With r2SCAN + SOC, we obtain for Pb2BiTaO6 (R-3) a spin splitting of the valence band of 0.00 meV, an α (VB spin splitting) of 0.00 eV Å, a spin splitting ΔCB of 0.00 meV and a k-linear conduction-band spin-splitting coefficient of 0.00 eV Å.

With r2SCAN, we obtain for La2Pt5Ga4 (Fmmm) an optical absorption per unit volume of a small spherical particle in water between 400 and 700 nm of 20 μm²/μm³ and an optical absorption per unit volume of a small spherical particle in water between 700 and 1350 nm of 5.8 μm²/μm³.

With r2SCAN, we obtain for Rb2PbAs2O7 (C2/c) an average partial charge on rubidium by Bader partitioning of 0.88 e, an average partial charge on lead by Bader partitioning of 1.54 e, an average partial charge on arsenic by Bader partitioning of 2.75 e and an average partial charge on oxygen by Bader partitioning of -1.26 e.

Calculations on Co2Pd (Fd-3m) with r2SCAN yield a formation energy per atom of 0.0 eV per atom.

With r2SCAN+rVV10, we obtain for La4PSe3 (I4/mmm) an average partial charge on lanthanum by Bader partitioning of 1.59 e, an average partial charge on phosphorus by Bader partitioning of -1.89 e and an average partial charge on selenium by Bader partitioning of -1.48 e.

With r2SCAN+rVV10, we obtain for Mg(H2PO4)2·2H2O (P2_1/c) a single-crystal elastic constant C46 of -3.3 GPa.

With r2SCAN, we obtain for Na2CuAs (Cmcm) a single-crystal elastic constant C11 of 72.4 GPa, a single-crystal elastic constant C12 of 8.0 GPa, a single-crystal elastic constant C13 of 7.6 GPa, a single-crystal elastic constant C22 of 71.4 GPa, a single-crystal elastic constant C23 of 34.0 GPa and a single-crystal elastic constant C33 of 68.3 GPa.

With r2SCAN + SOC, we obtain for ramanite-(Rb) (RbB5O6(OH)4·2H2O) a bandgap (r2SCAN, SOC included) of 6.33 eV.

Calculations on AgCu2F6 (P2_1/c) with r2SCAN yield a shear modulus of 21.8 GPa, a tensile modulus of 59.0 GPa, a Poisson's ratio (μ) of 0.35, a ρ_calc of 5.11 g/cm³, a B of 66.5 GPa and an A^U of 3.1.

Calculations on CH6GeI3N3 (P21/c) with r2SCAN+rVV10 yield a germanium 4s occupation number per atom of 2.0, a Ge 4s-band center vs. VBM (occupied states) of -6.47 eV, a germanium 4p occupation number per atom of 1.6, a Ge 4p-band center vs. VBM (occupied states) of -2.94 eV, a carbon 2p occupation number per atom of 1.8 and a C 2p-band center vs. VBM (occupied states) of -7.77 eV.

Calculations on Fe4AlGe (C2/m) with r2SCAN yield an electric field gradient Vzz at Al of 2.06 ×10²¹ V/m², a ηQ(Al) of 0.06, a magnitude of the Al quadrupole coupling constant of 7.29 MHz, a highest pure quadrupole resonance frequency of aluminum of 2.19 MHz, an electric field gradient Vzz at Ge of 3.75 ×10²¹ V/m² and a ηQ(Ge) of 0.07.

With r2SCAN+U, we obtain for Sr2Ti2O5 (Cc) an effective density of states in the valence band at 300 K of 5.9e+20 cm⁻³, a VB1–VB2 splitting in the spin channel of the VBM of 0.00 eV and an energy separation between the spin-up and spin-down valence-band maxima of 2.96 eV.